Computed values

r2SCAN on HSE06 geometries gives substitutional manganese on the gallium site adjacent to the nitrogen vacancy in hexagonal GaN (charge 0, spin 5/2, about Cs symmetry, nucleus: Mn with 3 N at 2.06 Å, part of the defect and with the most spin) (remark: transition-metal guests' couplings missed their lab check; the orbital term is left out, and may be large) an isotropic hyperfine constant a of ⁵⁵Mn of -42.8 MHz and a ⁵⁵Mn dipolar HFC constant (A∥ − A<sub>iso</sub>)/2 of -4.94 MHz.